DFT results

r2SCAN+rVV10 run on unsupported (-101) nanosheet comprising 8 cationic layers of m-HfO₂ (P21/c), each face with 1 extra O in peroxide form per 35 Å² surface cell (remark: not checked against measurements) finished: surface stress f along the 5.18 Å cell axis (f > 0 for tension) = 0.27 N/m, surface stress perpendicular to the 5.18 Å cell edge (tensile positive) = 2.58 N/m, magnitude of the surface shear stress along the 5.18 Å cell edge = 0.00 N/m